tetragonal ordered Sn0.625Ge0.375O in P4mm (ε_biax = +2.4% in the (001) plane, all other strains zero) was studied in HSE06@PBE, where its calculated minimum direct band gap equals 1.998 eV.
Within HSE03, orthorhombic BaO6PbTi2 in Amm2 ([010] axis strained uniaxially by +1.6%) is found to have a calculated minimum direct band gap of 3.660 eV.
Within DFT-LDA, monoclinic C10H6Ga2F4N4 in C2/m is found to have a calculated minimum direct band gap of 3.748 eV.
Within rSCAN, tetragonal germanium(IV) selenide in I-42d ((110)-plane biaxial strain: -1%) is found to have a calculated minimum direct band gap of 2.251 eV. In the lab, unstrained GeSe2 (P21/c) shows a band gap of 2.5 eV (crystalline).
cubic IrSbTe in P2_13 (ε_biax = +2% in the (111) plane, all other strains zero) was studied in r2SCANh, where its calculated minimum direct band gap equals 1.754 eV.
Within HSE06 hybrid DFT, rhombohedral HgSTeZn in R3m is found to have a calculated minimum direct band gap of 0.584 eV and a m_h* (harmonic average over directions) of 0.181 m₀.
tetragonal C4N4NiZn in P4_2/mcm (under 9 GPa) was studied in mBEEF, where its calculated minimum direct band gap equals 2.988 eV.
Within SCAN+rVV10, cubic silver(I) hexafluoroantimonate in Fm-3m is found to have a calculated minimum direct band gap of 1.729 eV.